First-principles data

Calculations on Rb2InGaSe4 (space group I-42m) with GGA-PBEsol yield an atomic volume of 28.6 Å^3/atom.
Calculations on MoSeTe (space group P-6m2) with vdW-DF (remark: doubtful: the gap is so narrow that the bands may be inverted) yield an average electron effective mass of 0.80 m0.
With r²SCAN, we obtain for HfWTi2Si4 (space group Pm) a DOS within ~0.2 eV of E_F of 0.479 states/eV per atom.
With GGA-PBE, we obtain for Sc4GeAlC2 (space group P-6m2) (+1.5% [0001] uniaxial strain) an avg. transverse strain ε_T of -0.217 %.
Calculations on Ga5ScN6 (space group Cm) (lattice parameters set to Ga5AlN6 values) with GGA-PBEsol yield a computed lowest direct band-gap energy E_dir of 2.487 eV.
With MACE-MPA-0 (machine-learned potential), we obtain for CuNi2O4 (space group Fd-3m) an atomic volume of 10.1 Å^3/atom.
With r²SCAN, we obtain for NaTaSO2 (space group P4/mmm) an E_form of -2.29 eV/atom.
With GGA-PBE, we obtain for a freestanding sheet of Nb2CO2 (biaxial strain ε_∥ = +2%) a vacuum work function of 5.66 eV.
Calculations on MnHg2Ge2 (space group Fmmm) with GGA-PBE (remark: not the ground state) yield a computed energy gap of 0.00 eV.
With r²SCAN, we obtain for Cu6SbAsSe8 (space group Amm2) (+1.5% isotropic strain within the (001) plane) an atomic volume of 22.3 Å^3/atom.
With MACE-MPA-0 (machine-learned potential), we obtain for LaLuIn2O6 (space group R32) an E_form of -2.59 eV/atom.
Calculations on a freestanding sheet of MnNiP2S6 (uniaxial Δa/a_0 = +2%, with a the shortest lattice vector) with GGA-PBE yield an electron affinity χ of 5.17 eV.
Calculations on K2AgI3 (space group P-3m1) with PET-MAD-S 1.6 (machine-learned potential) (remark: without LO-TO splitting) yield a maximum zone-center phonon frequency (no LO-TO splitting) of 146 1/cm.
With MACE-MPA-0 (machine-learned potential), we obtain for Cr2NF (space group R-3m) a lowest zone-center optical phonon frequency (negative if imaginary) of -124.7 1/cm.
With GGA-PBEsol, we obtain for TiGeSi2O8 (space group Immm) (-1% isotropic strain within the (100) plane) an atomic volume of 8.8 Å^3/atom.
Calculations on Al2In2BiAs2Sb (space group Pmm2) with PBE+D4 yield an atomic volume of 29.4 Å^3/atom.
With MACE-MPA-0 (machine-learned potential), we obtain for Cu2PbSnS5 (space group P3m1) (remark: doubtful: it includes the strain energy of another functional's geometry) an E_form of -0.16 eV/atom.
Calculations on vacancy-ordered double perovskite Rb2SnCl6 (space group Fm-3m) (+3% [110] uniaxial strain) with AM05 (remark: doubtful) yield a hole effective mass m_h* harmonically averaged over directions of 1.706 m0.
With BLYP, we obtain for L12-ordered Pt3Ni an elastic constant C44 of 75.21 GPa, a max. atomic spin moment m_s of 0.770 Bohr magnetons, a Hill-averaged Poisson ratio of 0.368, a longitudinal sound velocity v_l (polycrystalline) of 3.946 km/s, a transverse wave speed c_T in a polycrystalline solid of 1.804 km/s and an elastic-constant Debye temperature T_D of 243.1 K.
Calculations on TiWC (space group P3m1) with SevenNet-0 (machine-learned potential) (remark: without LO-TO splitting) yield a maximum zone-center phonon frequency (no LO-TO splitting) of 630 1/cm.
Calculations on InAl2GaO6 (space group R3) (+2% isotropic strain within the (0001) plane) with BLYP+D3(BJ) yield an average electron effective mass of 0.29 m0.
Calculations on In3AlO6 (space group R3) (+3.6% shear strain between [1-100] and [0001]) with GGA-PBEsol yield a computed lowest direct band-gap energy E_dir of 1.521 eV.
Calculations on orthorhombic LaLuO3 (+3% [001] uniaxial strain, lateral dimensions fixed) with GGA-PBEsol yield an average nearest-neighbor distance ⟨d_NN⟩ of 2.254 angstrom, a smallest first-neighbour distance of lutetium of 2.219 angstrom and a first-shell Lu bond distance (max.) of 2.234 angstrom.
With HSE, we obtain for Cu3SbS4 (space group I-43m) a computed lowest direct band-gap energy E_dir of 1.658 eV. In experiments on Cu3SbS4 (famatinite, I-42m), the band gap is 0.74 eV (298 K).